DFT results

PBE+D4 gives Ga₃AsBi₂ [#44] (remark: doubtful) a density of states within about 0.2 eV of the Fermi level of 0.058 states/eV per atom.